compound & case & theory & remark & ⁷¹Ga C_Q [MHz] & EFG asymmetry parameter η \\
\hline
low-density amorphous structure of InGaZnO$_4$ at 5.53 grams per cubic centimetre & Ga atom (bonded to 4 O; to 5 O without the defect; 2.09 Å from the defect) at an O vacancy (charge +2; the missing O was bonded to 3 In and 1 Ga; nearest metals Ga at 2.1 Å, In at 2.4 Å, In at 2.4 Å, In at 2.6 Å and In at 3.1 Å) & r2SCAN & such values missed their lab check; a learned potential made the glass & 14.2 & 0.50 \\